First-principles data

DD-RSH-CAM gives C14H20MnN2O10 (No. 2) a maximum spin magnetic moment on a single atom of 4.707 μB.
PBEsol predicts that Cr2Br7Cl (Cm) (on the lattice of Mo2Br7Cl) has a maximum spin magnetic moment on a single atom of 3.084 μB.
PBEsol gives TiMnO4 (No. 14) (-1% equibiaxial strain in (001)) a maximum spin magnetic moment on a single atom of 2.252 μB, an energy relative to the unstrained structure of 2.606 meV per atom and an avg. in-plane stress (+ = tension) of -4.258 GPa.
PBEsol predicts that Mg2Mn4Se4TeS (No. 8) has a maximum spin magnetic moment on a single atom of 4.323 μB.
PBEsol+SOC predicts that MnCoB2 (No. 26) has a maximum spin magnetic moment on a single atom of 1.619 μB and a magnitude of the largest atomic orbital magnetic moment of 0.024 μB.
r²SCAN gives Ba3Tb2O5Cl2 (No. 139) (+1.2% equibiaxial strain in (110)) a maximum spin magnetic moment on a single atom of 5.832 μB.
optB88-vdW predicts that VOI (P2/c) has a maximum spin magnetic moment on a single atom of 1.620 μB.
N12 gives Cu2CrGaO4 (No. 164) (FM configuration) (remark: doubtful: the cell isn't fully relaxed) a maximum spin magnetic moment on a single atom of 2.767 μB.